Calculated properties

Formula; Space group; Functional; Result
In₂Ir₂RhSnY₃; #38; DFT-r2SCAN; "ħω_p (intraband, unscreened) 3.28 eV; smallest eigenvalue of the unscreened plasma frequency tensor 2.55 eV; ħω of the lowest plasmon 14.31 eV; fraction of incident sunlight absorbed by an opaque specimen 44 %; fraction of daylight transmitted by a 10-nm-thick film 28 %; spectral width of the indefinite-permittivity range 0.00 eV"
BaSrMg2; Fm-3m; DFT-r2SCAN; "ħω_p (intraband, unscreened) 3.38 eV; ħω of the lowest plasmon 7.76 eV; localised surface plasmon Q factor (−ε1/ε2) for 633 nm light 0.21; fraction of incident sunlight absorbed by an opaque specimen 39 %; fraction of daylight transmitted by a 10-nm-thick film 36 %; average imaginary part of the interband relative permittivity (800–2500 nm) 22"
BMgPd₂Pt; #123; DFT-r2SCAN; "ħω_p (intraband, unscreened) 4.64 eV; ħω of the lowest plasmon 15.17 eV; localised surface plasmon Q factor (−ε1/ε2) for 633 nm light 0.08; fraction of incident sunlight absorbed by an opaque specimen 42 %; fraction of daylight transmitted by a 10-nm-thick film 21 %; spectral width of the indefinite-permittivity range 0.00 eV"
Ca₃MgPt₈; #160; DFT-r2SCAN; "ħω_p (intraband, unscreened) 4.20 eV; smallest eigenvalue of the unscreened plasma frequency tensor 4.10 eV; localised surface plasmon Q factor (−ε1/ε2) for 633 nm light 0.35; fraction of incident sunlight absorbed by an opaque specimen 36 %; fraction of daylight transmitted by a 10-nm-thick film 27 %; spectral width of the indefinite-permittivity range 0.00 eV"
ZrZnSb2; P4/mmm; DFT-r2SCAN; "ħω_p (intraband, unscreened) 5.31 eV; smallest eigenvalue of the unscreened plasma frequency tensor 4.85 eV; ħω of the lowest plasmon 16.15 eV; localised surface plasmon Q factor (−ε1/ε2) for 633 nm light 0.16; fraction of incident sunlight absorbed by an opaque specimen 37 %; fraction of daylight transmitted by a 10-nm-thick film 18 %"
Y3Mg3AgAl2; P-62m; DFT-r2SCAN; "ħω_p (intraband, unscreened) 2.99 eV; smallest eigenvalue of the unscreened plasma frequency tensor 1.92 eV; ħω of the lowest plasmon 12.08 eV; localised surface plasmon Q factor (−ε1/ε2) for 633 nm light 0.38; fraction of incident sunlight absorbed by an opaque specimen 38 %; fraction of daylight transmitted by a 10-nm-thick film 25 %"
AgSr₄Zn₃; #25; DFT-r2SCAN; "ħω_p (intraband, unscreened) 3.76 eV; smallest eigenvalue of the unscreened plasma frequency tensor 2.57 eV; ħω of the lowest plasmon 9.25 eV; localised surface plasmon Q factor (−ε1/ε2) for 633 nm light 1.2; fraction of incident sunlight absorbed by an opaque specimen 30 %; fraction of daylight transmitted by a 10-nm-thick film 50 %"
Ge₂NiRhSr₂; #72; r2SCAN+rVV10; "ħω_p (intraband, unscreened) 3.00 eV; smallest eigenvalue of the unscreened plasma frequency tensor 2.70 eV; ħω of the lowest plasmon 12.09 eV; localised surface plasmon Q factor (−ε1/ε2) for 633 nm light 0.37; fraction of incident sunlight absorbed by an opaque specimen 47 %; fraction of daylight transmitted by a 10-nm-thick film 44 %"
AgAl₃Ca₂Ga₄; #115; DFT-r2SCAN; "ħω_p (intraband, unscreened) 4.79 eV; smallest eigenvalue of the unscreened plasma frequency tensor 2.24 eV; ħω of the lowest plasmon 13.26 eV; fraction of incident sunlight absorbed by an opaque specimen 39 %; fraction of daylight transmitted by a 10-nm-thick film 18 %; spectral width of the indefinite-permittivity range 0.12 eV"
Ag₅CuLa₆; #65; DFT-r2SCAN; "ħω_p (intraband, unscreened) 4.44 eV; smallest eigenvalue of the unscreened plasma frequency tensor 4.28 eV; ħω of the lowest plasmon 10.65 eV; localised surface plasmon Q factor (−ε1/ε2) for 633 nm light 0.26; fraction of incident sunlight absorbed by an opaque specimen 41 %; fraction of daylight transmitted by a 10-nm-thick film 33 %"
Al₂Ga₂MgSr; #164; DFT-r2SCAN; "ħω_p (intraband, unscreened) 6.10 eV; smallest eigenvalue of the unscreened plasma frequency tensor 4.36 eV; ħω of the lowest plasmon 12.77 eV; localised surface plasmon Q factor (−ε1/ε2) for 633 nm light 0.29; fraction of incident sunlight absorbed by an opaque specimen 34 %; fraction of daylight transmitted by a 10-nm-thick film 19 %"
MgPd₂Y; #123; DFT-r2SCAN; "ħω_p (intraband, unscreened) 5.89 eV; smallest eigenvalue of the unscreened plasma frequency tensor 5.64 eV; ħω of the lowest plasmon 9.38 eV; localised surface plasmon Q factor (−ε1/ε2) for 633 nm light 0.68; fraction of incident sunlight absorbed by an opaque specimen 34 %; fraction of daylight transmitted by a 10-nm-thick film 41 %"